Calculated properties

At the r2SCAN on r2SCAN+rVV10 geometries level, reacted NH3 (turned into NH4 (with H from the slab, with no bond to the surface)) on hydroxylated anatase TiO2(001), with 4.7 terminal OH per nm² (coverage 0.78 per nm²) (remark: the real surface's full reconstruction is left out; other products may be lower) shows an adsorbate-induced vacuum level shift relative to the adsorbate-free surface of -0.91 eV.
According to r2SCAN+rVV10, the reaction Si-CH3 + H2 → Si-H + CH4 of one molecule with one Si-CH3 bond in organosilicate glass (SiCOH) with one methyl group to each Si (modelled as Si22C22O33H66) (at one 1.85 Å bond picked as typical, with the attacked Si bonded to 3 O and 1 C, and the leaving C to 3 H and 1 Si at angles of 110°, 111° and 112° to the bond) (remark: not checked against measurements; the glass is a bond-switching model) has an initial-state energy (molecule next to the bond) referenced to the free gas and the bare glass of 0.02 eV.
According to transition-state theory on HSE06-D3(BJ)//r2SCAN+rVV10, tricarbonyl(cycloheptatriene)molybdenum adsorbed on a full inhibitor layer of aniline (bound by aniline + OH* → C6H6N* + H2O; 4.5 per nm²) on amorphous Al2O3 with 7.2 OH per nm² (1.11 nm² cell) (remark: not checked against measurements; one patch of a glass that a learned potential made; the slab has a lower form; with estimated vibrations) has a decadic logarithm of the molecular desorption rate constant in s⁻¹ at 150 °C of 11.8 and a decadic logarithm of the molecular desorption rate constant in s⁻¹ at 250 °C of 13.0.
According to scalar-relativistic r2SCAN, the cadmium–barium neutral-atom pair in isolation (lowest electronic state identified) has an energy of the highest occupied orbital at an internuclear distance of 2.4 Å of -2.42 eV, an energy of the highest occupied orbital at an internuclear distance of 2.6 Å of -2.92 eV, an energy of the highest occupied orbital at an internuclear distance of 2.8 Å of -2.92 eV, an energy of the highest occupied orbital at an internuclear distance of 3 Å of -2.78 eV, an energy of the highest occupied orbital at an internuclear distance of 3.25 Å of -2.62 eV and an energy of the highest occupied orbital at an internuclear distance of 3.5 Å of -2.99 eV.
At the r2SCAN+rVV10 level, polar orthorhombic (Pca21) HfO<sub>2</sub> with Fe on 12.5% of the cation sites and compensating vacancies on 3.12% of the O sites (zero stress, single Hf<sub>28</sub>Fe<sub>4</sub>O<sub>62</sub> SQS, homogeneous polarization switching via Pbcm, O ions crossing the cation planes) (remark: includes an atom's hop to another site) shows a V<sub>TS</sub> per cation of 32.32 Å^3 and a computed energy gap (at the transition state) of 1.6 eV.
According to scalar-relativistic MP2, the zinc–gallium neutral-atom pair in isolation (state: lowest found, energy reference: free atoms) (remark: not checked against measurements; less sure, as one determinant describes the pair poorly) has an E<sub>int</sub> at R = 0.9 Å of 171.1 eV.
At the HSE06 ΔSCF on r2SCAN geometries level, a nearest-neighbor Vac<sub>N</sub>–P<sub>N</sub> pair in wurtzite GaN (charge -1, atom: N with 4 Ga at 1.89 to 1.99 Å, 3.4 Å from the defect) (remark: such values missed their lab check) shows a ΔE<sub>B</sub>(N 1s) relative to the perfect crystal of -0.88 eV.
At the LAK on r2SCAN geometries level, an O atom (bonded to 2 In and 1 Ga at 1.82 to 2.16 Å) in amorphous In-Ga oxide (In:Ga = 1:1) (defect-free, quenched sample 4) (remark: such values missed their lab check; a learned potential made the glass) shows a ¹⁷O quadrupolar coupling constant C_Q of 5.13 MHz.